First-principles data

| Crystal | Space group | System | Theory | Remark | Reciprocal of the direction-averaged inverse hole effective mass [mₑ] |
|---|---|---|---|---|---|
| In5GaSe3S3 | Cm | 2D sheet, thickness 1 layer | rVV10 | doubtful | 2.870 |